{"formula": "TlBa2VO6", "sg": "Fm-3m", "xc": "DD-r2SCANH with spin-orbit coupling", "calculated band gap [eV]": 2.8}
{"formula": "BaB5C", "sg": "P4mm", "xc": "phonons alone in r2SCAN, at 300 K", "mean free path of electrons at 300 K in r2SCAN [nm]": 27.7}
{"formula": "Cs₂AgAlP₂", "sg": "#72", "xc": "a fit to the RPA's screening (on r2SCAN's bands)", "inverse range of the screening [Å⁻¹]": 1.21}
{"formula": "Rb₂MoSe₄", "sg": "#62", "xc": "an optimally tuned hybrid (PBE-based, with a spin-orbit correction)", "calculated excess of the least direct gap over the band gap, by the optimally tuned hybrid [eV]": 0.00}
{"formula": "Li₂MnSn", "sg": "#225", "xc": "r2SCAN meta-GGA", "largest atomic moment [μB]": 4.39, "magnetisation [T]": 0.00, "size of the spin polarisation at Fermi level [%]": 0.0, "lead of parallel spins over the best other order [meV per magnetic atom]": -15}
{"formula": "silver titanate (Ag₂TiO₃)", "sg": "#12", "xc": "r2SCAN with independent particles and HSE06's gap, at long wavelengths", "long-wave birefringence by independent particles": 0.034, "long-wave refractive index by independent particles": 2.44}
{"formula": "NaYCr₂O₈", "sg": "#119", "xc": "r2SCAN meta-GGA", "Fröhlich coupling α of the electrons": 3.06, "binding of the electrons' large polaron [meV]": 171.5, "Fröhlich coupling α of the holes": 6.61, "mean energy of the longitudinal polar phonons [meV]": 54, "electronic permittivity behind the polarons": 3.61, "static permittivity behind the polarons": 9.1}
{"formula": "MnNiP", "sg": "#189", "xc": "r2SCAN, from the Fermi surface", "mean plasma frequency [eV]": 1.87}
{"formula": "PbSb2O6-type calcium metaantimonate", "xc": "r2SCAN+rVV10", "density [g/cm³]": 5.30, "energy above competing phases [meV/atom]": -65, "cohesive energy [eV/atom]": 4.90}
{"formula": "LiAlTe2", "sg": "I-42d", "xc": "r2SCAN, static, by perturbation theory", "powder's static d [pm/V]": 15.60, "static d for like polarisations in the best direction [pm/V]": 21.32}
{"formula": "Re3BeAlSi4", "sg": "Cm", "xc": "HSE06 hybrid DFT", "net magnetic moment [μB/atom]": 0.0}
{"formula": "K₂Li₂Be₃F₁₀", "sg": "#43", "xc": "r2SCAN+rVV10", "static dielectric constant": 6}